[rev-vdW-DF2] Mn2P2S3Se3 [R3], -0.5% biaxial strain in the (0001) plane: calculated band gap = 0.76 eV
[HSE] B₂NAs [P6̄m2]: calculated band gap = 0.65 eV
[r²SCAN] CaAgAs [P6₃/mmc] (remark: doubtful: the gap is so narrow that the bands may be crossed or inverted): calculated band gap = 0.13 eV
[LDA] NbMo₃S₆Se₂ [P3m1]: calculated band gap = 0.00 eV
[vdW-DF-cx] ZrSnSSe3 [P3m1], -1% biaxial strain in the (0001) plane: calculated band gap = 0.27 eV
[PW91] Te₂MoO₉ [Cmmm]: calculated band gap = 0.24 eV
[GW (G0W0 from PBE)] HfSSe [P3m1], +3% uniaxial strain along [0001]: calculated band gap = 1.27 eV
[r²SCAN] SiO₂ (silica) [C2/c], ε = +1.6% along [001], all other strain components zero: calculated band gap = 6.23 eV; vs measured: unstrained SiO2 (phase not stated): band gap = 8.8 eV (approximate value)
[r²SCAN] Ge3SiO8 [P2], -1% biaxial strain in the (001) plane: calculated band gap = 3.57 eV
[GGA-PBE] Hf4SSe7 [Cm], +2.4% biaxial strain in the (100) plane, other dimensions held: calculated band gap = 0.46 eV
[HSE03] Mg₂CdZn₃O₆ [R3]: calculated band gap = 2.71 eV
[GGA-PBEsol] Al4AsSb3 [P3m1]: calculated band gap = 0.18 eV
[GGA-PBEsol] ordered Cd₀.₅Hg₀.₅S [P3m1], uniaxial strain ε = +1% along [112̄0] (remark: doubtful: the gap is so narrow that the bands may be crossed or inverted): calculated band gap = 0.05 eV
[PBE0] Al2AsSb [P3m1], +3% uniaxial strain along [1-100]: calculated band gap = 1.20 eV
[PBEsol0] Sn₂ZrGeS₄Se₄ [C2]: calculated band gap = 2.98 eV
[HSE06@PBE] ordered Ge₀.₅Si₀.₅O₂ [C2], +1.5% biaxial strain parallel to (001): calculated band gap = 6.05 eV